Computed values

formula, space group, case, functional, result
CoPdMnNi, R3m, 1 + 1 superlattice, PBEsol+DMFT, highest long-lived on-site d-electron moment in the paramagnetic (PM) phase 2.728 μB; largest instantaneous d-shell magnetic moment 3.154 μB
Cs2RuI6, Fm-3m, -, PBEsol+DMFT, highest long-lived on-site d-electron moment in the paramagnetic (PM) phase 1.775 μB; largest instantaneous d-shell magnetic moment 2.153 μB
Co1 Ge2, I4/mcm, -, PBEsol+DMFT, highest long-lived on-site d-electron moment in the paramagnetic (PM) phase 0.118 μB; largest instantaneous d-shell magnetic moment 1.377 μB; QP mass enhancement 1.244